Calculated properties

r²SCAN run on Li8Zn2Ge3 in R-3c finished: (ρλ)_max (worst transport axis) = 152 ×10⁻¹⁶ Ω m²